Computed values

With r2SCAN-L, we obtain for a neutral Nb-on-V antisite (site 2 of 3) in NbVC (P3m1) (36-atom cell, from the pure elements) (remark: doubtful: it includes the strain energy of another functional's geometry) an energy of formation of -0.02 eV.

With MACE-MPA-0 (machine-learned potential), we obtain for a neutral V(As) center in YCu₂As₂ (P3̄m1, #164) (30-atom cell, from the pure elements) an energy of formation of 1.96 eV.

Calculations on a neutral V(Au) center (7-fold site) in SrAu₃Sn₃ (Pmmn, #59) (28-atom cell, from the pure elements) with DFT-PBEsol yield an energy of formation of 0.92 eV.

Calculations on a neutral Cu(Ta) center in TaCuGaAl (Pmmm, #47) (32-atom cell, from the pure elements) with DFT-PBEsol yield an energy of formation of 1.16 eV.

Calculations on a neutral Va(Sn) center (12-fold site) in ZrV₆Sn₄ (C2/m, #12) (33-atom cell, from the pure elements) with DFT-HSE06 (remark: doubtful: it includes the strain energy of another functional's geometry) yield an energy of formation of 3.74 eV.

With DFT-PBEsol, we obtain for a neutral Sb(Ag) center in V₃Ag₂SbS₆ (P6̄2m, #189) (36-atom cell, from the pure elements) an energy of formation of -0.39 eV.

With optPBE-vdW, we obtain for a neutral Ru(W) center in WRu₅Si₄ (P4/mmm, #123) (40-atom cell, from the pure elements) (remark: doubtful: it includes the strain energy of another functional's geometry) an energy of formation of -0.09 eV.

With DFT-HSE06, we obtain for a neutral V(Ni) center in Hf₂NiSi₃ (Fmmm, #69) (36-atom cell, from the pure elements) (remark: doubtful: it includes the strain energy of another functional's geometry) an energy of formation of 1.44 eV.

Calculations on a neutral Se vacancy in SrCaSSe (R3m) (28-atom cell, from the pure elements) with DFT-PBEsol yield an energy of formation of 4.57 eV.

Calculations on a neutral La(Zn) center (8-fold site) in La₂Au₃Zn₆ (P31m, #157) (33-atom cell, from the pure elements) with DFT-r2SCAN (remark: doubtful) yield an energy of formation of 0.90 eV.

With DFT-PBEsol, we obtain for a neutral V(Cs) center (site 2 of 2) in CsC (P31m, #157) (36-atom cell, C-rich) an energy of formation of 3.15 eV.

Calculations on a neutral Pd(Pt) center in HfPtPdCu (I4̄m2, #119) (32-atom cell, from the pure elements) with DFT-r2SCAN yield an energy of formation of 0.59 eV.